Simulation summary

Calculations on Pb5SiC2 in P3m1, no. 156 ((0001) plane strained biaxially by +0.75%) with r2SCAN yield an electronic density of states near the Fermi level (within about 0.2 eV) of 0.465 states/eV per atom, a strain-induced change in total energy of 0.861 meV per atom and a mean biaxial stress (tension positive) of 0.878 GPa.
Calculations on nickel monosilicide (NiSi) in Pmmn, no. 59 ((100) plane strained biaxially by +1.2%) with SCAN yield an electronic density of states near the Fermi level (within about 0.2 eV) of 0.254 states/eV per atom and a ⟨vF⟩ of 6.066 10⁵ m/s.
Calculations on ordered MnS0.5Se0.5 in P3m1, no. 156 ((10-10) plane strained biaxially by +1.6%) with TPSS (remark: not the ground state; doubtful) yield an electronic density of states near the Fermi level (within about 0.2 eV) of 0.160 states/eV per atom and a DOS spin polarization near EF of -29.97 %.
With PBEsol, we obtain for Ti2WNiSi4 in Pm, no. 6 ((100) plane strained biaxially by -3%) an electronic density of states near the Fermi level (within about 0.2 eV) of 0.438 states/eV per atom, a strain-induced change in total energy of 14.89 meV per atom and a mean biaxial stress (tension positive) of -6.424 GPa.
Calculations on C15 NbCr2 ((111) plane strained biaxially by -2%) with r2SCAN yield an electronic density of states near the Fermi level (within about 0.2 eV) of 0.895 states/eV per atom.
With PBE, we obtain for body-centered cubic elemental potassium an electronic density of states near the Fermi level (within about 0.2 eV) of 0.654 states/eV per atom, a ⟨vF⟩ of 9.053 10⁵ m/s, a shear modulus (VRH average) of 2.86 GPa, a polycrystalline Young's modulus (Hill) of 7.54 GPa, an elastic tensor component C11 of 9.16 GPa and an elastic tensor component C12 of 5.87 GPa. As measured, it has a shear modulus of 1.3 GPa (bcc), a Young's modulus of 3.4 GPa, a C11 of 3.71 GPa (bcc, single crystal, 295 K) and a C12 of 3.1 GPa (cubic, single crystal, 298 K, adiabatic).
Calculations on Mo2TiS5Se in P3m1 with PBE+D3(BJ) yield an electronic density of states near the Fermi level (within about 0.2 eV) of 0.199 states/eV per atom.
Calculations on CdGeN2 in R3m (at 12 GPa) with PBE+D3(BJ) (remark: doubtful) yield an electronic density of states near the Fermi level (within about 0.2 eV) of 0.088 states/eV per atom.
Calculations on B1 vanadium(IV) carbide ((001) plane strained biaxially by +1%) with rev-vdW-DF2 yield an electronic density of states near the Fermi level (within about 0.2 eV) of 0.576 states/eV per atom, a ⟨vF⟩ of 4.597 10⁵ m/s, a strain-induced change in total energy of 4.054 meV per atom and a mean biaxial stress (tension positive) of 7.082 GPa.
Calculations on Hf3CN2 in P-3m1 (+1.6% biaxial strain in the (0001) plane, other dimensions held) with PBE yield an electronic density of states near the Fermi level (within about 0.2 eV) of 0.280 states/eV per atom, a strain-induced change in total energy of 11.12 meV per atom and a mean biaxial stress (tension positive) of 9.283 GPa.
With PBEsol, we obtain for B2 nickel monoaluminide in Pm-3m, no. 221 an electronic density of states near the Fermi level (within about 0.2 eV) of 0.413 states/eV per atom and a ⟨vF⟩ of 7.356 10⁵ m/s.
Calculations on B2 IrAl (under an applied pressure of 3 GPa) with PBEsol yield an electronic density of states near the Fermi level (within about 0.2 eV) of 0.257 states/eV per atom and a ⟨vF⟩ of 4.725 10⁵ m/s.
With PBE, we obtain for YRu3GaBi in P-6m2 an electronic density of states near the Fermi level (within about 0.2 eV) of 1.155 states/eV per atom and a largest atomic spin magnetic moment of 0.000 μB.
Calculations on TiW2Ta2 in Cm (-3.6% uniaxial strain along [001], other dimensions held) with optB88-vdW yield an electronic density of states near the Fermi level (within about 0.2 eV) of 1.091 states/eV per atom.
With r2SCAN, we obtain for face-centered cubic palladium an electronic density of states near the Fermi level (within about 0.2 eV) of 2.074 states/eV per atom, a ⟨vF⟩ of 2.918 10⁵ m/s and a Tm of 1531 K. Experiment gives it a melting point of 1830 K.
Calculations on ordered Ta0.75Nb0.25C in Pm-3m, no. 221 with LDA (remark: doubtful) yield an electronic density of states near the Fermi level (within about 0.2 eV) of 0.344 states/eV per atom.
Calculations on In2AlN2Sb in Imm2, no. 44 with PBE yield an electronic density of states near the Fermi level (within about 0.2 eV) of 0.254 states/eV per atom.
Calculations on Ti6FeTeS in P-6, no. 174 with LDA yield an electronic density of states near the Fermi level (within about 0.2 eV) of 1.048 states/eV per atom.
With PBEsol, we obtain for Pb3GeSn2 in I-4m2, no. 119 (under an applied pressure of 3 GPa) an electronic density of states near the Fermi level (within about 0.2 eV) of 0.163 states/eV per atom.
Calculations on Ga2S2Se in P-3m1 with PBE+D3(BJ) yield an electronic density of states near the Fermi level (within about 0.2 eV) of 0.418 states/eV per atom.
Calculations on InAuSb2 in R3m, no. 160 (fixed InGaSb2 cell) with PBE yield an electronic density of states near the Fermi level (within about 0.2 eV) of 0.665 states/eV per atom and a ⟨vF⟩ of 5.695 10⁵ m/s.
With PBE+D3(BJ), we obtain for stannic selenide (SnSe2) in P-3m1, no. 164 (fixed PtSe2 cell) an electronic density of states near the Fermi level (within about 0.2 eV) of 0.319 states/eV per atom.
Calculations on Zr4Al3 in P6/mmm (+2.4% biaxial strain in the (0001) plane, other dimensions held) with LAK yield an electronic density of states near the Fermi level (within about 0.2 eV) of 0.400 states/eV per atom.
Calculations on Ta2NbC3 in Immm, no. 71 (fixed Ta2VC3 cell) with RPBE yield an electronic density of states near the Fermi level (within about 0.2 eV) of 0.290 states/eV per atom.